Sr2CaWN4 (Pmn21), neutral Sr-on-Ca antisite, 32-atom cell, from the pure elements by PBEsol → formation energy 0.28 eV